Simulation summary

Within PBE, B1 yttrium(III) nitride is found to have a length of lattice vector a of 4.906 angstrom, a density of 5.790 g cm⁻³, an average nearest-neighbor distance ⟨d_NN⟩ of 2.453 angstrom and a shortest interatomic distance of 2.453 angstrom. Measurements on it find a = 4.877 Å (NaCl type, 296 K) and a density of 5.89 g/cm³ (X-ray density).
Within PBEsol, the point defect Sr_K in cubic KB3H3 (Fm-3m, cubic) (1 of 8 replaced) is found to have a length of lattice vector a of 8.598 angstrom, a mean dopant–neighbour distance over the 24 closest atoms of 3.031 angstrom and a change in cell volume per atom of -3.583 %.
The (001) facet of orthorhombic Hf2TiC3 (Immm, orthorhombic) (9.6 Å thin film) was studied in PBE, where its near-Fermi-level density of states (DOS, window half-width ≈ 0.2 eV) equals 0.249 states/eV per atom.
monoclinic InAlAsSb (Pm, monoclinic) was studied in mBJ, where its calculated maximum gap around the Fermi energy equals 0.400 eV and its calculated highest occupied to lowest unoccupied eigenvalue gap equals 0.400 eV.
Within PBE+D3(BJ), the (001) facet of orthorhombic SnGe (Pmma, orthorhombic) (slab thickness 6.3 Å, H-passivated) is found to have an IP of 5.0 eV.
The (11-20) surface of TaNbC (P3m1) (4.7 Å film) was studied in PBEsol, where its workfunction equals 3.6 eV.
Within r2SCAN+D3(BJ), 1T-HfS2 (P-3m1) is found to have a conduction-band effective mass of 0.61 m_0.
monoclinic Sc2TaNbO8 (C2, monoclinic) was studied in PBE, where its density equals 6.019 g cm⁻³, its average nearest-neighbor distance ⟨d_NN⟩ equals 1.946 angstrom, its length of lattice vector a equals 6.827 angstrom, its unit cell dimension b equals 10.73 angstrom, its c-axis length equals 4.972 angstrom and its conventional unit-cell parameter β equals 131.9 °.